bare TiN(100) vs. amorphous SiO2 (4.1 OH nm⁻²), initial uptake of bis(cyclopentadienyl)ruthenium after the inhibitor butanethiol (100 Pa; a full layer wherever it stays), precursor pressure of 10 Pa by transition-state theory on r2SCAN+rVV10 (no better than guessing on published processes) (remark: this method missed its lab check on sticking probabilities; first steps on ideal surfaces, not a film's selectivity; one patch of a glass that a learned potential made; the slab has a lower form; this approach missed its lab check on selectivity; uptake on TiN(100) is rough) => lg of the uptake rate on TiN(100) relative to that on SiO2, at 150 °C -50.6, lg of the uptake rate on TiN(100) relative to that on SiO2, at 250 °C -41.7, lg of the uptake rate on TiN(100) relative to that on SiO2, at 350 °C -35.6